Sn4Mn6LaGe2 (#191) by MACE-MPA-0 (machine-learned potential) -> wavenumber of the lowest-lying optical phonon at the Brillouin zone centre (negative if imaginary) 73.33 cm⁻¹
In4PSb3 (R3m) by hybrid DFT (HSE06) (remark: doubtful: it includes the strain energy of another functional's geometry) -> enthalpy of formation -0.2 eV/atom